Q: What does B2GP-PLYP-D3(BJ)//ωB97X-D3(BJ) give for the gas-phase ion-pair formation e⁻ + ReO2Me → ReO2⁻ + CH3⁺ + e⁻ (remark: not checked against measurements)?
A: The thermochemical threshold at 0 K is 10.86 eV.

Task: estimate the transition-state theory on rev-vdW-DF2//r2SCAN+rVV10 result for H2 adsorbed on a full inhibitor layer of butylphosphonic acid (bound by BuPO3H2 + OH* → PC4H10O3* + H2O; 3.4 per nm²) on amorphous SiO2 with 4.1 OH per nm² (1.45 nm² cell) (remark: r2SCAN+rVV10 missed its lab check on layers' densities and losses; one patch of a glass that a learned potential made; the slab has a lower form).
Answer: common logarithm of k_des in s⁻¹ for the molecularly adsorbed species leaving intact at 450 °C 13.1

Q: What does r2SCAN give for the 12 O atoms (those within 4 Å of the defect) at an O vacancy holding one H (charge +1; as H on metal; the missing O was bonded to 3 Ga; nearest metals Ga at 2.0 Å, Ga at 2.4 Å, Ga at 2.5 Å, Ga at 3.1 Å and Zn at 3.5 Å) in a-GaZnO (Ga:Zn = 5:1) (remark: not checked against measurements; a learned potential made the glass; without the cell's charged background, about 0.2 eV higher per unit of positive charge)?
A: The site-averaged initial-state O 1s CLBE shift relative to the same sites without the defect is -0.04 eV.

Task: estimate the B2GP-PLYP-D3(BJ)//ωB97X-D3(BJ) result for gaseous Zn(OH)(iPr-amd) (name: (N,N'-diisopropylacetamidinato)(hydroxo)zinc) (remark: not checked against measurements; the ion is at best metastable).
Answer: anion VDE 0.83 eV

Task: estimate the PBEsol on HSE06 geometries result for the V_Si–V_C center in zinc blende SiC (3C polytype, charge -1, spin 1/2, about Cs symmetry, nucleus: Si with 4 C at 1.88 to 1.89 Å, 4.63 Å from the atom with the most spin, mean of 2 alike) (remark: the isotropic part lacks core polarization).
Answer: isotropic part of the ²⁹Si hyperfine tensor -5.62 MHz and ²⁹Si anisotropic HFCC A_aniso (A∥ = A_iso + 2A_aniso) -1.11 MHz

Q: What does harmonic transition-state theory on optB88-vdW//rev-vdW-DF2 give for MoOCl4(a) → MoCl4(a) + O(a) on the Mo(321) surface with a preadsorbed oxygen density of 10.8 atoms/nm² (in-plane cell area 1.11 nm²) (remark: the same calculation in rev-vdW-DF2 missed its lab check on clean surfaces' barriers; the layer rearranges into a higher form than its reference, and a lower one may exist; the barrier may be far too high, as the top wasn't joined to the reactant; no saddle, as the path falls straight to the products; may be too fast, as any rise to the separated fragments isn't counted)?
A: The log₁₀ of the reaction probability per gas-surface collision at 300 °C, without blocking by the layer is 0.0.

Task: estimate the rev-vdW-DF2 result for the reaction EtCpH* → (EtCp)* + H* on Ru/Si-terminated CsCl-type RuSi(110) (EtCpH: 1-ethylcyclopentadiene) (remark: this method missed its lab check).
Answer: activation energy from the adsorbed reactant 0.88 eV and transition-state energy referenced to the vapor-phase reactant -0.57 eV

Q: What does r2SCAN give for the 7 non-hydroxyl O atoms (those within 4 Å of the defect) at interstitial H (charge -1; as a hydroxyl; nearest metals Zn at 2.5 Å, Zn at 2.5 Å, Zn at 2.7 Å, Zn at 3.2 Å and Zn at 3.6 Å) in InGaZnO4 in a low-density amorphous state at 5.53 g/cm³ (remark: not checked against measurements; a learned potential made the glass; it may ionize in a larger cell; metals trap two of the electrons, and in HSE06 such forms are almost never as stable as charge +1; includes a lasting rearrangement of the glass; without the cell's charged background, about 0.2 eV higher per unit of positive charge)?
A: The site-averaged initial-state O 1s CLBE shift relative to the same sites without the defect is -0.12 eV.